DFT results

[EAM (force field)] PtPd in P-6m2, (11-20) surface, 12.2 Å film: surface energy = 2.2 J/m2
[LDA] Ni2GeSi in Pmc2_1, (0 1 0) slab, 11.3 Å thick layer (remark: doubtful: it includes the strain energy of another functional's geometry): surface energy = 2.5 J/m2
[r2SCAN] PdNiAu2Sn6 in P2_1/c, (0 1 0) slab, 6.4 Å thick layer: surface energy = 0.6 J/m2
[r2SCAN] MgAu2AgAl2 in P-3m1, (11-20) surface, 9.0 Å film: surface energy = 1.0 J/m2